ScAl₂In₃N₆ in P2/m by r2SCAN → density 6.565 g/cm³, mean distance to the nearest neighbour 2.175 Å, lattice constant a 5.471 Å, lattice constant b 3.156 Å, lattice constant c 7.727 Å, β of the conventional cell 90.11 °